Simulation summary

BO adsorbate on the Al/Ir-terminated IrAl(110) facet by rev-vdW-DF2 (remark: this method missed its lab check) -> formation energy referenced to gas-phase BH3, H2O and H2 -2.32 eV
Ir_6 cluster on TiN(111) with O at 100% of the next-layer N sites, non-reacted adsorption configuration by RPBE (remark: the same calculation in r2SCAN+rVV10 missed its lab check; an idealized termination) -> energy of the heaped or upright form less the flat-lying form -2.51 eV
amorphous SiO2, reaction Si-O + HBr → Si-Br + H-O of one molecule with one Si-O bond, lowest found in a search over such bonds by rev-vdW-DF2 on r²SCAN+rVV10 geometries (remark: barely checked against measurements; a learned potential made the glass; probably about 0.2 eV too low, to judge by coupled cluster on molecules) -> energy of the transition state with respect to the separated reactants (free molecule and glass) 0.59 eV
Ga(C4H10O)Cl3 (solid, SMILES for C4H10O: CCOCC), molecular crystal, SG P21/c, 4 f.u./primitive cell, hypothetical packing modeled on the Al analog by r²SCAN-D4//rev-vdW-DF2 (remark: the same calculation in rev-vdW-DF2 missed its lab check on differences between like compounds) -> E_sub (no ZPE or thermal corrections) 86.5 kJ mol⁻¹, latent heat of sublimation at 298 K 82.3 kJ mol⁻¹, D4 term of the sublimation energy excluding zero-point and thermal effects 41.7 kJ mol⁻¹